First-principles data

DFT-PBEsol gives diffusion of S along the fcc Ag Σ5 (210)[001] symmetric tilt GB (remark: the same calculation in r2SCAN missed its lab check) a substitutional S energy relative to the most stable S site there of 0.00 eV and a ΔE of the S interstitial or interstitialcy vs. the most stable S configuration there of 0.20 eV. RPBE gives S diffusion along the Σ11 (113)[11̄0] symmetric tilt grain boundary in fcc Rh (remark: the same calculation in r2SCAN missed its lab check) a substitutional S energy relative to the most stable S site there of 0.08 eV, an energy of the S–vacancy complex on Rh sites above the most stable S configuration there of 0.78 eV and a ΔE of the S interstitial or interstitialcy vs. the most stable S configuration there of 0.00 eV.